Computed values

orthorhombic La2Ir2Al (space group Immm, no. 71) by r²SCAN -> plasma frequency 3.47 eV, root-mean-square Fermi velocity 4.03 ×10⁵ m/s, figure of merit ρ0λ 18.5 ×10⁻¹⁶ Ω m², plasma frequency along the direction where it is lowest 2.65 eV, ωp,max 4.31 eV, product of resistivity and electron mean free path along the most favourable axis 13.5 ×10⁻¹⁶ Ω m²
orthorhombic TiVCo (space group Amm2, no. 38) by r²SCAN -> theoretical band-gap energy 0.00 eV